Relaxed structures from a DFT study of Ta on Ga's site in GaAlAs2 (P-4m2)

They can include metastable forms and reference structures, such as a clean host or a free molecule. Learned potentials proposed many of the starting structures, and made any amorphous part.

A periodic cell (Al12As24Ga11Ta, charge -2, atomic moments summing to 1.2 μB), relaxed in r2SCAN with forces of up to 0.11 eV/Å left:
48
Lattice="-4.0142 -8.0284 -5.6691 4.0142 -8.0284 5.6691 -8.0284 4.0142 5.6691" pbc="T T T"
Al -2.028 -10.049 -2.836
Al -2.018 -5.963 -2.842
Al -6.04 -5.921 -2.781
As -2.042 -12.069 -1.454
As -6.021 -8.013 -1.456
As -2.038 -8.006 -1.462
As -2.033 -3.955 -1.443
As -6.041 -3.932 -1.378
Ga -8.008 -8.006 -0.024
Ga -4.034 -8.011 0.001
Ga -0.042 -8.026 -0.007
Ga -8.068 -3.97 0.004
Ga -4.029 -3.971 0.016
Ga -0.021 -3.995 -0.023
As -4.018 -10.036 1.393
As -0.081 -10.048 1.369
As -8.051 -6.001 1.409
As -4.014 -5.995 1.41
As -0.076 -5.999 1.366
As -8.053 -1.955 1.406
As -0.035 -13.948 1.476
As -0.038 -2.062 1.474
As -4.017 -2.047 1.494
Al -6.023 -10.043 2.809
Al -6.03 -6.015 2.814
Al -6.045 -1.992 2.829
Al -2.046 -9.929 2.881
Al -2.036 -6.129 2.89
Al -2.026 -2.086 2.897
As 1.854 -8.014 3.971
As -6.037 -8.029 4.21
As -6.057 -4.009 4.241
As -6.027 0.026 4.231
As -6.085 -12.022 4.258
As -2.032 -4.086 4.277
As -1.831 -8.036 4.355
Ga -3.935 -8.028 5.533
Ga -8.052 -8.016 5.628
Ta 3.763 -8.002 5.701
Ga -4.039 -4.04 5.68
Ga -0.018 -4.039 5.679
Ga 1.186 -8.023 6.41
As -4.027 -6.073 7.05
As -4.021 -1.987 7.047
As 0.001 -5.973 7.144
Al -6.063 -6.033 8.388
Al -6.065 -1.974 8.387
Al -2.025 -5.987 8.493

A periodic cell (Al12As24Ga11Ta, charge -2), relaxed in r2SCAN with forces of up to 0.14 eV/Å left:
48
Lattice="-4.0142 -8.0284 -5.6691 4.0142 -8.0284 5.6691 -8.0284 4.0142 5.6691" pbc="T T T"
Al -2.041 -10.061 -2.868
Al -2.037 -5.971 -2.867
Al -6.049 -5.906 -2.784
As -2.044 -12.065 -1.461
As -6.038 -8.005 -1.461
As -2.039 -8.016 -1.485
As -2.061 -3.987 -1.443
As -6.044 -3.945 -1.358
Ga -8.01 -7.996 -0.02
Ga -4.036 -8.011 -0.02
Ga -0.046 -8.022 -0.026
Ga -8.065 -3.968 0.017
Ga -4.033 -3.968 0.04
Ga -0.037 -4.001 -0.049
As -0.085 -10.052 1.349
As -0.063 -13.915 1.444
As -4.025 -10.027 1.393
As -8.042 -6 1.417
As -4.015 -6.008 1.409
As -0.074 -5.993 1.357
As -8.042 -1.968 1.427
As -0.069 -2.069 1.455
As -4.029 -2.035 1.503
Al -6.015 -10.058 2.839
Al -6.025 -6.016 2.816
Al -2.042 -9.966 2.866
Al -2.028 -6.093 2.881
Al -2.039 -2.093 2.906
Al -6.044 -1.998 2.851
As 1.997 -8.037 3.901
As -5.987 -8.026 4.215
As -6.032 0.02 4.247
As -6.119 -12.012 4.334
As -1.806 -8.037 4.309
As -2.025 -4.073 4.304
As -6.051 -4.016 4.251
Ga -8.027 -8.003 5.585
Ga -3.89 -8.031 5.571
Ta 3.67 -7.99 5.705
Ga -4.038 -4.027 5.693
Ga -0.002 -4.045 5.703
Ga 1.192 -8.011 6.416
As -4.018 -6.06 7.061
As -4.006 -1.975 7.056
As -0.029 -5.969 7.171
Al -6.074 -6.103 8.353
Al -6.064 -1.944 8.362
Al -2.034 -5.963 8.548

A periodic cell (Al12As24Ga11Ta, charge -2, atomic moments summing to 2.1 μB), relaxed in r2SCAN with forces of up to 0.21 eV/Å left:
48
Lattice="-4.0142 -8.0284 -5.6691 4.0142 -8.0284 5.6691 -8.0284 4.0142 5.6691" pbc="T T T"
Al -1.984 -10.042 -2.794
Al -5.99 -5.973 -2.807
Al -1.992 -5.974 -2.792
As -2.004 -12.074 -1.434
As -6.006 -8.004 -1.419
As -1.988 -8.011 -1.419
As -6.025 -3.982 -1.376
As -2.003 -3.952 -1.419
Ga -3.999 -12.041 0.024
Ga -8.006 -7.998 -0.006
Ga -3.996 -8.017 0.018
Ga 0 -8.021 0.025
Ga -8.084 -3.986 -0.01
Ga -4.008 -3.989 0.029
Ga 0.003 -3.941 0.004
As -0.046 -10.071 1.358
As -3.998 -10.025 1.438
As -8.024 -6.001 1.433
As -3.99 -6.007 1.441
As -0.042 -5.97 1.355
As -8.032 -1.99 1.44
As 0.028 -14.021 1.497
As -3.996 -2.023 1.477
As 0.03 -2.014 1.51
Al -6.016 -10.073 2.85
Al -6.013 -6.02 2.837
Al -6.023 -1.993 2.845
Al -1.985 -10.011 2.872
Al -1.977 -6.039 2.873
Al -1.977 -2.012 2.869
As 1.84 -8.011 3.913
As -6.01 -8.036 4.232
As -6.013 0.028 4.238
As -6.146 -12.029 4.313
As -1.899 -8.029 4.315
As -6.028 -4.01 4.253
As -2.003 -4.023 4.278
Ga -3.967 -8.04 5.635
Ga -8.03 -8.077 5.662
Ta 3.672 -8.022 5.672
Ga -4.017 -4.022 5.683
Ga 0.277 -8.021 5.775
As -4.01 -6.043 7.07
As 0.017 -5.982 7.136
As -3.997 -1.984 7.06
Al -6.057 -6.068 8.39
Al -6.048 -1.937 8.38
Al -2.01 -5.962 8.522

A periodic cell (Al24As48Ga23Ta, charge +1, atomic moments summing to 0.7 μB), relaxed in r2SCAN:
96
Lattice="8.0284 0 -11.3381 4.0142 12.0426 -5.6691 8.0284 4.0142 11.3381" pbc="T T T"
As 10.033 8.026 -12.764
As 10.038 12.041 -12.756
As 14.045 12.043 -12.758
Ga 12.041 8.035 -11.344
Ga 12.043 12.04 -11.33
As 8.029 2.068 -9.923
As 8.031 6.044 -9.919
As 12.046 6.028 -9.924
As 8.036 10.041 -9.916
As 12.043 10.034 -9.917
As 16.049 14.049 -9.921
Al 10.067 2.009 -8.486
Al 10.043 6.025 -8.513
Al 10.042 10.031 -8.5
Al 14.051 10.034 -8.507
Al 14.047 14.048 -8.501
As 6.023 4.017 -7.097
As 10.033 4.022 -7.093
As 6.035 8.019 -7.1
As 10.04 8.024 -7.092
As 14.047 8.03 -7.094
As 6.087 12.043 -7.084
As 10.069 12.044 -7.099
As 14.054 12.041 -7.096
Ga 8.027 4.006 -5.672
Ga 12.046 4.013 -5.673
Ga 8.039 8.022 -5.672
Ga 12.045 8.031 -5.672
Ga 12.061 12.046 -5.664
Ga 16.051 12.034 -5.674
Ga 8.109 12.042 -5.637
As 4.021 2.001 -4.252
As 4.017 5.995 -4.254
As 8.033 6.016 -4.257
As 12.034 6.019 -4.253
As 4.017 9.978 -4.257
As 12.042 10.037 -4.252
As 16.053 10.035 -4.251
As 8.03 2.005 -4.249
As 8.041 10.025 -4.244
As 16.047 14.039 -4.247
As 12.043 14.053 -4.247
Al 14.046 6.051 -2.858
Al 6.026 2.012 -2.834
Al 6.028 6.017 -2.847
Al 10.031 6.024 -2.834
Al 6.053 10.034 -2.816
Al 10.045 10.034 -2.829
Al 14.044 10.044 -2.844
Al 14.041 14.047 -2.831
Al 18.035 14.05 -2.82
As 2.018 4.024 -1.432
As 6.014 4.019 -1.427
As 10.008 4.016 -1.426
As 13.992 4.015 -1.419
As 6.018 8.019 -1.428
As 10.031 8.028 -1.422
As 14.038 8.04 -1.427
As 10.035 12.044 -1.423
As 14.043 12.042 -1.422
Ta 0.002 0.003 -0.003
Ga 4.019 4.021 -0.001
Ga 8.01 4.015 0.002
Ga 11.974 4.014 0.029
Ga 8.025 8.024 -0.003
Ga 12.032 8.035 -0.002
Ga 16.058 8.097 -0.039
Ga 8.032 12.039 -0.002
Ga 12.037 12.039 -0.003
Ga 16.048 12.056 -0.008
As 4.027 2.017 1.424
As 8.024 6.02 1.418
As 12.03 6.03 1.423
As 8.024 10.032 1.413
As 12.038 10.036 1.419
As 12.041 14.056 1.414
Al 6.031 2.011 2.842
Al 6.021 6.026 2.831
Al 10.024 6.027 2.836
Al 14.018 6.018 2.85
Al 10.028 10.028 2.823
Al 14.048 10.031 2.819
Al 10.033 14.021 2.811
Al 14.049 14.024 2.812
As 6.021 4.021 4.244
As 10.034 4.016 4.241
As 10.027 8.031 4.247
As 10.028 12.032 4.24
Ga 12.046 11.974 5.631
Ga 8.027 4.018 5.656
Ga 12.033 4.011 5.664
Ga 8.02 8.033 5.665
Ga 12.036 8.015 5.655
As 8.027 6.019 7.085
Al 10.037 6.048 8.479
Al 10.034 10.04 8.488

A periodic cell (Al12As24Ga11Ta, charge +2), relaxed in HSE06 with forces of up to 0.12 eV/Å left:
48
Lattice="-4.0142 -8.0284 -5.6691 4.0142 -8.0284 5.6691 -8.0284 4.0142 5.6691" pbc="T T T"
Ta -4.023 -8.016 -5.642
Al -6.069 -6.041 -2.81
As -2.03 -12.03 -1.428
As -6.006 -8.034 -1.414
As -2.008 -8.024 -1.41
As -6.027 -4.022 -1.438
As -2.031 -4.012 -1.431
Ga -8.015 -8.037 -0.002
Ga -4.01 -8.029 0.017
Ga -4.027 -4.035 0.004
Ga -7.971 -4.024 0.06
As 0 -13.993 1.411
As -4.014 -10.04 1.428
As -0.002 -10.024 1.431
As -8.02 -6.043 1.424
As -4.01 -6.024 1.419
As 0.007 -6.029 1.429
As -8.016 -1.996 1.414
As -4.023 -2.029 1.417
As -0.004 -2.046 1.399
Al -6.033 -9.996 2.804
Al -2.013 -10.039 2.836
Al -6.007 -6.019 2.83
Al -2.009 -6.013 2.828
Al -6.019 -2.022 2.838
Al -9.995 -5.999 2.853
Al -9.987 -2.02 2.851
Al -2.055 -2 2.858
As -5.994 -8.027 4.235
As -1.999 -8.026 4.225
As -6.025 -4.022 4.237
As -2.009 -4.013 4.232
As -5.997 -0.01 4.237
As -6.029 -12.047 4.26
As 1.989 -8.023 4.262
Ga -8.019 -7.946 5.59
Ga -4.018 -4.016 5.644
Ga -8.022 -0.077 5.59
Ga -3.995 -8.027 5.66
Ga -0.074 -8.033 5.732
Ga -8.014 -4.011 5.662
Ga -0.021 -3.994 5.666
As -4.011 -6.017 7.066
As -0.015 -5.999 7.087
As -4.01 -2.022 7.068
Al -6 -6.057 8.468
Al -2.028 -6.067 8.479
Al -5.996 -1.957 8.473

A periodic cell (Al12As24Ga11Ta, charge +1, net moment 1 μB), relaxed in HSE06:
48
Lattice="-4.0142 -8.0284 -5.6691 4.0142 -8.0284 5.6691 -8.0284 4.0142 5.6691" pbc="T T T"
Al -6.049 -6.024 -2.815
As -2.02 -12.042 -1.428
As -6.007 -8.032 -1.423
As -2.012 -8.025 -1.431
As -6.006 -4.012 -1.427
As -2.008 -4.011 -1.438
Ga -8.016 -8.035 0
Ga -4.008 -8.027 0.007
Ga -7.974 -4.018 0.033
Ga -4.004 -4.024 -0.002
As -0.007 -13.993 1.415
As -4.014 -10.036 1.424
As -0.004 -10.02 1.42
As -8.016 -6.035 1.423
As -4.007 -6.022 1.417
As -0.002 -6.036 1.415
As 0.006 -2.063 1.408
As -8.018 -2 1.418
As -4.017 -2.02 1.417
Al -6.027 -10.017 2.819
Al -2.01 -10.033 2.838
Al -10.008 -6.018 2.844
Al -6.008 -6.021 2.831
Al -2.009 -6.021 2.832
Al -10.009 -2.01 2.837
Al -6.015 -2.015 2.835
Al -2.03 -2.006 2.846
As -6.013 -8.027 4.234
As -2.025 -8.028 4.241
As 1.947 -8.022 4.249
As -6.027 -4.018 4.236
As -2.011 -4.016 4.237
As -6.001 -0.01 4.238
As -5.981 -12.047 4.262
Ga -8.027 -7.975 5.626
Ga -8.02 -0.054 5.623
Ga -4.02 -8.023 5.67
Ga -0.062 -8.03 5.703
Ta 4.001 -8.026 5.672
Ga -8.026 -4.014 5.658
Ga -4.02 -4.016 5.653
Ga -0.012 -4.003 5.668
As -4.013 -6.012 7.082
As -0.011 -6.009 7.091
As -4.012 -2.02 7.079
Al -6.013 -6.038 8.479
Al -2.016 -6.045 8.494
Al -6.015 -1.98 8.477

A periodic cell (Al12As24Ga11Ta, net moment 2 μB), relaxed in HSE06:
48
Lattice="-4.0142 -8.0284 -5.6691 4.0142 -8.0284 5.6691 -8.0284 4.0142 5.6691" pbc="T T T"
Al -6.031 -6.007 -2.819
As -2.006 -12.055 -1.42
As -6.016 -8.026 -1.429
As -2.001 -8.022 -1.44
As -6.015 -4.004 -1.415
As -1.998 -3.998 -1.416
Ga -4.002 -8.019 -0.014
Ga -8.008 -4.01 0.012
Ga -4.004 -4.013 0.003
As -4.005 -10.024 1.401
As -0.005 -10.033 1.402
As -8.028 -6.028 1.418
As -4.011 -6.02 1.419
As -0.004 -6.026 1.408
As -8.028 -1.998 1.419
As -4.011 -2.009 1.422
As 0.008 -13.999 1.464
As 0.003 -2.051 1.459
Al -6.008 -10.031 2.812
Al -2.007 -10.037 2.827
Al -10.022 -6.036 2.849
Al -6.02 -6.024 2.83
Al -2.007 -6.023 2.833
Al -6.02 -2.005 2.831
Al -10.017 -1.983 2.85
Al -2.015 -2.022 2.854
As -5.974 -12.045 4.212
As -6.026 -8.035 4.231
As -2.024 -8.034 4.237
As 1.954 -8.034 4.203
As -6.026 -4.015 4.235
As -6.016 0 4.24
As -2.023 -4.027 4.256
Ga -8.029 -8.02 5.658
Ga -4.025 -8.026 5.662
Ga -0.025 -8.037 5.665
Ta 4.004 -8.02 5.668
Ga -8.03 -4.013 5.662
Ga -4.027 -4.026 5.673
Ga -0.003 -4.014 5.666
Ga -8.022 -0.01 5.663
Ga -4.008 -0.005 5.666
As -4.017 -6.029 7.091
As 0.006 -6.029 7.076
As -4.015 -2.013 7.083
Al -6.032 -6.037 8.48
Al -1.994 -6.033 8.486
Al -6.028 -1.997 8.483

A periodic cell (Al12As24Ga11Ta, charge -1, net moment 1 μB), relaxed in HSE06 with forces of up to 0.20 eV/Å left:
48
Lattice="-4.0142 -8.0284 -5.6691 4.0142 -8.0284 5.6691 -8.0284 4.0142 5.6691" pbc="T T T"
Al -2.008 -10.057 -2.808
Al -6.009 -6.021 -2.818
Al -2 -6.002 -2.81
As -1.99 -12.067 -1.419
As -6.015 -8.03 -1.418
As -2.001 -8.027 -1.436
As -6.004 -4.005 -1.422
As -1.974 -4.001 -1.418
Ga 0.008 -12.085 0.035
Ga -3.998 -8.019 -0.007
Ga -0.013 -8.035 0.006
Ga -8.011 -4.013 -0.008
Ga -3.988 -4.015 -0.004
Ga 0.02 -3.99 0.038
As -4.003 -10.029 1.397
As -0.007 -10.044 1.389
As -8.041 -6.029 1.419
As -4.016 -6.02 1.425
As -0.009 -6.031 1.395
As -8.038 -2.009 1.422
As -4.007 -2.02 1.432
As 0.011 -14.087 1.466
As 0.006 -1.983 1.461
Al 1.988 -10.065 2.807
Al -6.006 -10.033 2.811
Al -2 -10.034 2.827
Al -6.033 -6.036 2.832
Al -2.003 -6.039 2.833
Al 1.987 -6.016 2.813
Al -6.025 -2.004 2.831
Al -1.995 -2.016 2.855
As -5.972 -12.05 4.189
As -6.032 -8.043 4.233
As 1.932 -8.046 4.169
As -6.037 -4.02 4.232
As -2.021 -4.035 4.248
As -6.016 -0.005 4.243
As -2.022 -8.04 4.251
Ga -4.03 -8.033 5.667
Ga -0.011 -8.046 5.671
Ga -4.029 -4.033 5.666
Ga 0.007 -4.023 5.66
Ga -4.01 -0.01 5.671
As -4.017 -6.032 7.091
As 0.015 -6.035 7.08
As -4.021 -2.022 7.083
Al -1.988 -6.043 8.486
Ta -4.042 -4.017 11.269

A periodic cell (Al12As24Ga11Ta, charge -4), relaxed in HSE06:
48
Lattice="-4.0142 -8.0284 -5.6691 4.0142 -8.0284 5.6691 -8.0284 4.0142 5.6691" pbc="T T T"
Al -2.135 -9.979 -2.941
Al -2.151 -6.055 -2.929
Al -5.917 -5.905 -2.847
As -2.013 -11.936 -1.462
As -5.978 -7.983 -1.487
As -1.971 -8.021 -1.435
As -2.025 -4.103 -1.432
As -6.048 -3.946 -1.378
Ga -8.176 -3.975 -0.071
Ga -3.97 -12.055 0.015
Ga -3.988 -8.019 -0.004
Ga -4.016 -3.986 0.023
Ga -0.046 -11.985 0.062
Ga 0.012 -8.038 0.147
Ga -0.044 -4.067 0.084
As -0.084 -14.157 1.2
As -0.083 -1.881 1.207
As -3.936 -10.029 1.424
As -8.062 -5.994 1.377
As -3.968 -6.009 1.444
As -8.098 -1.98 1.4
As 0.193 -10.064 1.556
As 0.208 -6.008 1.552
As -4.031 -2.1 1.598
Al -5.991 -10.064 2.809
Al -6.035 -6.022 2.81
Al -1.906 -2.057 2.839
Al -1.904 -9.952 2.862
Al -1.9 -6.13 2.868
Al -6.105 -1.996 2.864
As 1.051 -8.02 3.812
As -6.102 -8.033 4.208
As -1.953 -4.067 4.241
As -6.085 0.042 4.23
As -6.271 -11.975 4.287
As -6.073 -4.022 4.253
As -1.903 -8.051 4.381
Ta 3.116 -8.023 5.059
Ga -4.02 -8.043 5.528
Ga -3.993 -4.018 5.615
Ga -4.003 0.042 5.572
Ga 0.898 -8.007 6.401
As -3.971 -6.054 6.98
As -3.929 -1.961 6.972
As -0.008 -5.905 7.259
Al -2.082 -5.915 8.553
Al -5.548 -5.965 8.856
Al -5.488 -2.056 8.883

A periodic cell (Al12As24Ga11Ta, charge -3, net moment 3 μB), relaxed in HSE06:
48
Lattice="-4.0142 -8.0284 -5.6691 4.0142 -8.0284 5.6691 -8.0284 4.0142 5.6691" pbc="T T T"
Al -2.015 -10.052 -2.817
Al -2.015 -5.96 -2.824
Al -6.009 -5.919 -2.807
As -6.023 -8.005 -1.465
As -2.017 -8.007 -1.45
As -2.022 -12.087 -1.448
As -6.021 -3.934 -1.383
As -2.008 -3.94 -1.432
Ga -0.025 -12.091 -0.011
Ga -8.013 -7.999 -0.033
Ga -4.028 -8.012 -0.008
Ga -0.034 -8.03 0.017
Ga -8.081 -3.968 -0.028
Ga -4.013 -3.968 0.013
Ga -0.019 -3.945 0.015
As -0.069 -10.073 1.362
As -4.018 -10.03 1.398
As -8.051 -5.995 1.405
As -4.013 -5.999 1.413
As -0.072 -5.981 1.359
As -8.058 -1.962 1.406
As 0.005 -14.023 1.48
As -4.025 -2.06 1.517
As 0.007 -2.002 1.49
Al -6.027 -10.072 2.82
Al -6.038 -6.021 2.814
Al -6.059 -1.989 2.838
Al -2.03 -9.935 2.876
Al -2.025 -6.123 2.887
Al -1.995 -2.069 2.875
As 1.747 -8.012 3.923
As -6.043 -8.039 4.212
As -6.061 -4.013 4.242
As -6.039 0.036 4.233
As -6.129 -12.01 4.297
As -2.019 -4.075 4.271
As -1.823 -8.036 4.356
Ga -3.939 -8.035 5.532
Ta 3.675 -8.015 5.628
Ga -4.034 -4.036 5.67
Ga -0.004 -4.042 5.681
Ga 1.133 -8.026 6.385
As -4.02 -6.068 7.041
As -4.011 -1.985 7.036
As -0.012 -5.966 7.167
Al -6.053 -6.028 8.388
Al -6.055 -1.98 8.382
Al -2.036 -5.947 8.519

A periodic cell (Al12As24Ga11Ta, charge -2), relaxed in HSE06:
48
Lattice="-4.0142 -8.0284 -5.6691 4.0142 -8.0284 5.6691 -8.0284 4.0142 5.6691" pbc="T T T"
Al -2.039 -10.055 -2.86
Al -2.027 -5.964 -2.862
Al -6.045 -5.905 -2.795
As -2.045 -12.062 -1.453
As -6.031 -8.008 -1.478
As -2.04 -8.01 -1.477
As -2.053 -3.979 -1.436
As -6.05 -3.933 -1.37
Ga -8.005 -8.001 -0.03
Ga -4.044 -8.015 -0.018
Ga -0.046 -8.024 -0.017
Ga -8.068 -3.962 0.016
Ga -4.041 -3.972 0.03
Ga -0.034 -3.993 -0.038
As -0.096 -10.054 1.36
As -4.029 -10.03 1.4
As -8.046 -6.002 1.412
As -4.017 -6.008 1.409
As -0.083 -5.994 1.369
As -8.041 -1.952 1.419
As -0.048 -13.925 1.452
As -0.063 -2.056 1.461
As -4.032 -2.034 1.49
Al -6.023 -10.062 2.844
Al -6.028 -6.019 2.818
Al -6.043 -1.995 2.845
Al -2.053 -9.939 2.879
Al -2.041 -6.121 2.893
Al -2.039 -2.097 2.895
As 1.992 -8.036 3.903
As -5.99 -8.03 4.222
As -6.054 -4.015 4.248
As -6.034 0.024 4.243
As -6.116 -12.015 4.335
As -1.769 -8.039 4.338
As -2.036 -4.087 4.294
Ga -3.877 -8.03 5.548
Ga -8.032 -8.01 5.595
Ta 3.688 -7.984 5.703
Ga -4.043 -4.039 5.692
Ga -0.016 -4.041 5.695
Ga 1.2 -8.013 6.409
As -4.008 -1.979 7.05
As -4.015 -6.077 7.054
As -0.028 -5.974 7.16
Al -6.071 -6.098 8.353
Al -6.064 -1.943 8.367
Al -2.035 -5.958 8.542

A periodic cell (Al12As24Ga11Ta, charge -2, net moment 2 μB), relaxed in HSE06 with forces of up to 0.14 eV/Å left:
48
Lattice="-4.0142 -8.0284 -5.6691 4.0142 -8.0284 5.6691 -8.0284 4.0142 5.6691" pbc="T T T"
Al -2.029 -10.048 -2.833
Al -2.02 -5.961 -2.837
Al -6.045 -5.919 -2.79
As -2.038 -12.069 -1.455
As -6.032 -8.012 -1.47
As -2.03 -8.005 -1.459
As -2.032 -3.953 -1.44
As -6.036 -3.935 -1.376
Ga -8.012 -8.005 -0.028
Ga -4.042 -8.009 -0.014
Ga -0.036 -8.027 -0.002
Ga -8.065 -3.97 0.003
Ga -4.025 -3.976 0.019
Ga -0.024 -3.988 -0.015
As -0.08 -10.053 1.371
As -4.026 -10.026 1.392
As -8.052 -6.001 1.408
As -4.021 -6.004 1.412
As -0.074 -5.998 1.37
As -8.055 -1.959 1.408
As -0.035 -13.96 1.479
As -4.022 -2.045 1.492
As -0.041 -2.049 1.478
Al -6.03 -10.04 2.812
Al -6.037 -6.017 2.817
Al -6.048 -1.988 2.832
Al -2.048 -9.932 2.879
Al -2.037 -6.129 2.89
Al -2.032 -2.089 2.894
As 1.86 -8.016 3.963
As -6.028 -8.03 4.214
As -6.059 -4.007 4.239
As -6.033 0.027 4.234
As -6.082 -12.022 4.26
As -2.03 -4.084 4.28
As -1.813 -8.038 4.358
Ga -3.923 -8.029 5.541
Ga -8.048 -8.026 5.63
Ta 3.781 -8.001 5.686
Ga -4.043 -4.036 5.68
Ga -0.014 -4.033 5.679
Ga 1.183 -8.022 6.403
As -4.027 -6.07 7.048
As -4.019 -1.983 7.045
As -0.007 -5.975 7.14
Al -6.063 -6.035 8.387
Al -6.063 -1.975 8.388
Al -2.031 -5.988 8.497

A periodic cell (Al12As24Ga11Ta, charge -1, net moment 3 μB), relaxed in HSE06:
48
Lattice="-4.0142 -8.0284 -5.6691 4.0142 -8.0284 5.6691 -8.0284 4.0142 5.6691" pbc="T T T"
Ta -4.02 -8.023 -5.629
Al -1.997 -10.059 -2.798
Al -6.02 -6.016 -2.821
Al -1.994 -5.986 -2.797
As -1.998 -12.081 -1.421
As -6.015 -8.022 -1.42
As -1.998 -8.021 -1.434
As -6.031 -4.002 -1.417
As -1.991 -3.976 -1.408
Ga 0.003 -12.065 0.006
Ga -3.997 -8.011 -0.005
Ga -0.005 -8.029 0.001
Ga -8.046 -3.999 -0.007
Ga -4.011 -3.999 -0.006
Ga 0.01 -3.993 0.016
As -4.005 -10.026 1.394
As -0.004 -10.043 1.39
As -8.042 -6.016 1.418
As -4.016 -6.005 1.418
As -0.008 -6.02 1.395
As -8.043 -1.998 1.423
As -4.009 -2.007 1.425
As 0.017 -14.001 1.504
As 0.009 -2.05 1.506
Al -6.013 -10.047 2.799
Al -2.004 -10.036 2.826
Al -6.03 -6.028 2.827
Al -2.007 -6.03 2.831
Al -6.025 -1.995 2.826
Al -2.008 -2.009 2.857
As -5.998 -12.044 4.184
As -6.03 -8.045 4.223
As -2.01 -8.037 4.24
As 1.988 -8.035 4.187
As -6.034 -4.013 4.227
As -2.026 -4.031 4.248
As -6.021 0.012 4.234
Ga 0.025 -8.042 5.645
Ga -4.023 -8.031 5.652
Ga -4.031 -4.036 5.662
Ga -0.001 -4.027 5.664
Ga -4.012 0.002 5.665
As -4.021 -6.034 7.081
As 0.015 -6.041 7.072
As -4.019 -2.018 7.066
Al -6.032 -6.017 8.476
Al -1.994 -6.018 8.474
Al -6.028 -2.022 8.474

A periodic cell (Al12As24Ga11Ta, charge +2), relaxed in DD-RSH-CAM with forces of up to 0.18 eV/Å left:
48
Lattice="-4.0142 -8.0284 -5.6691 4.0142 -8.0284 5.6691 -8.0284 4.0142 5.6691" pbc="T T T"
Ta -4.024 -8.013 -5.643
Al -6.07 -6.043 -2.812
As -2.028 -12.029 -1.433
As -6.003 -8.034 -1.419
As -2.011 -8.023 -1.417
As -6.033 -4.023 -1.445
As -2.031 -4.013 -1.435
Ga -8.015 -8.036 -0.003
Ga -4.01 -8.032 0.019
Ga -4.03 -4.033 0.001
Ga -7.978 -4.027 0.06
As 0 -14 1.416
As -4.015 -10.043 1.438
As -0.002 -10.023 1.435
As -8.02 -6.046 1.431
As -4.01 -6.023 1.421
As 0.008 -6.03 1.438
As -8.016 -1.994 1.416
As -4.023 -2.031 1.423
As -0.005 -2.038 1.398
Al -6.036 -9.997 2.806
Al -2.011 -10.039 2.837
Al -6.005 -6.02 2.83
Al -2.01 -6.013 2.828
Al -9.986 -2.02 2.849
Al -6.02 -2.022 2.838
Al -9.999 -5.999 2.851
Al -2.053 -1.999 2.856
As -5.994 -8.027 4.229
As -1.993 -8.025 4.22
As -6.024 -4.022 4.232
As -2.01 -4.012 4.225
As -5.998 -0.011 4.232
As -6.037 -12.046 4.258
As 1.996 -8.023 4.258
Ga -8.018 -7.951 5.592
Ga -4.017 -4.018 5.644
Ga -8.021 -0.075 5.593
Ga -3.993 -8.024 5.658
Ga -0.067 -8.034 5.732
Ga -8.015 -4.009 5.661
Ga -0.021 -3.993 5.665
As -4.011 -6.018 7.074
As -0.016 -5.996 7.091
As -4.01 -2.021 7.071
Al -6 -6.058 8.47
Al -2.027 -6.066 8.481
Al -5.994 -1.957 8.476

A periodic cell (Al12As24Ga11Ta, charge +1, net moment 1 μB), relaxed in DD-RSH-CAM with forces of up to 0.14 eV/Å left:
48
Lattice="-4.0142 -8.0284 -5.6691 4.0142 -8.0284 5.6691 -8.0284 4.0142 5.6691" pbc="T T T"
Al -6.05 -6.026 -2.816
As -2.018 -12.041 -1.433
As -6.004 -8.032 -1.428
As -2.015 -8.025 -1.437
As -6.01 -4.013 -1.434
As -2.007 -4.012 -1.444
Ga -8.016 -8.033 -0.002
Ga -4.007 -8.03 0.01
Ga -7.977 -4.02 0.033
Ga -4.005 -4.022 -0.004
As -0.008 -13.999 1.419
As -4.015 -10.038 1.434
As -0.003 -10.018 1.424
As -8.016 -6.037 1.43
As -4.007 -6.02 1.419
As -0.001 -6.038 1.424
As 0.006 -2.057 1.407
As -8.018 -1.998 1.42
As -4.017 -2.022 1.425
Al -6.03 -10.019 2.821
Al -2.008 -10.033 2.838
Al -10.011 -6.018 2.843
Al -6.007 -6.021 2.831
Al -2.01 -6.022 2.832
Al -10.008 -2.011 2.834
Al -6.017 -2.015 2.835
Al -2.027 -2.004 2.844
As -6.014 -8.027 4.229
As -2.021 -8.027 4.237
As 1.953 -8.021 4.247
As -6.025 -4.018 4.231
As -2.012 -4.015 4.23
As -6.002 -0.009 4.232
As -5.988 -12.047 4.262
Ga -8.026 -7.978 5.627
Ga -8.02 -0.054 5.624
Ga -4.019 -8.021 5.669
Ga -0.058 -8.032 5.704
Ta 4 -8.023 5.672
Ga -8.027 -4.012 5.656
Ga -4.019 -4.018 5.653
Ga -0.013 -4.001 5.666
As -4.012 -6.014 7.09
As -0.011 -6.007 7.094
As -4.012 -2.019 7.081
Al -6.014 -6.037 8.481
Al -2.015 -6.043 8.496
Al -6.012 -1.981 8.48
